First-principles data

H-terminated Si(100)-(2×1) (one H per dimer atom), C atom (in CH3; bonded to 3 H, and to Si of the surface) of reacted ZnMe2 (split into CH3Zn (on Si) and CH3 (on Si)), surface coverage 0.85 nm⁻²; r2SCAN on r2SCAN+rVV10 geometries (remark: other products may be lower); net Bader charge of the carbon atom in the ground state: -0.70 e; Bader charge on C in the core-hole state, including the charge of the hole: -1.41 e; extra electrons in the adsorbate's Bader volumes with the core hole relative to the ground state (overestimate of charge transfer): 0.30
zircon-type hafnium(IV) silicate, H interstitial next to a H interstitial (Hᵢ–Hᵢ), charge -2, C2 symmetry, local vibrational mode: the highest of 4, shared by the defect's H and H; PBEsol at r2SCAN's lattice; harmonic wavenumber ν̃: 2090 1/cm
the reactant complex of the gas-phase oxygen transfer MoCp2 + N2O → MoOCp2 + N2, triplet; ωB97X-D3(BJ); length of the N–O bond that is cleaved in the reaction: 1.18 Å; Mayer bond order of the N–O bond broken in the reaction: 1.70; Mo–O distance (bond formed in the reaction): 4.19 Å; MBO of the Mo–O bond that forms in the reaction: 0.00
unmodified copper (111), ordered monolayer of the thiol C11H24OS (R-SH → RS* + ½ H2, R = 11-hydroxyundecyl), 1-molecule cell, 4.55 molecules/nm²; rev-vdW-DF2 (remark: not checked against measurements; without the metal adatoms that real thiolates bind); SAM formation energy per molecule vs the unfunctionalized surface and gas-phase precursor (negative if exothermic): -2.07 eV; SAM formation energy per area vs the unfunctionalized surface and gas-phase precursor (favorable when negative): -9.4 eV/nm²